At the DFT (r2SCAN) level, tetragonal HfZr₃O₈ in I-42m (+0.75% biaxial strain in the (100) plane) shows a median optical transition energy E_med of 8.772 eV, an energy difference ΔE with respect to the unstrained lattice of 1.412 meV per atom and an average in-plane normal stress (+ tensile, − compressive) of 3.045 GPa. At the r²SCAN+D3(BJ) level, trigonal Hf₂SnS₄Se₂ in P3m1 (+1.5% biaxial strain in the (0001) plane, other dimensions held) shows a median optical transition energy E_med of 5.105 eV, an energy difference ΔE with respect to the unstrained lattice of 5.206 meV per atom and an average in-plane normal stress (+ tensile, − compressive) of 2.397 GPa. According to DFT (r2SCAN), tetragonal Ca₂SnGeO₆ in I4/m (on the lattice of Ca2TiGeO6) has a median optical transition energy E_med of 10.27 eV. At the BEEF-vdW level, orthorhombic LaMoN₃ in Ama2 shows a median optical transition energy E_med of 4.518 eV. According to TASK, monoclinic Cu₃AgZn₂Si₂Te₈ in C2 (+1% biaxial strain in the (010) plane) has a median optical transition energy E_med of 4.543 eV. At the DFT-PBEsol level, monoclinic MgCdAgInS₄ in Cm (+5.4% shear strain between [001] and [010]) shows a median optical transition energy E_med of 5.140 eV, an energy difference ΔE with respect to the unstrained lattice of 3.444 meV per atom and a shear component of the stress tensor of 0.859 GPa. At the HSE06+BSE level, monoclinic GeGaF₅ in C2/c shows a median optical transition energy E_med of 7.476 eV. At the SCAN level, tetragonal LuSbO₄ in I4₁/amd shows a median optical transition energy E_med of 8.803 eV.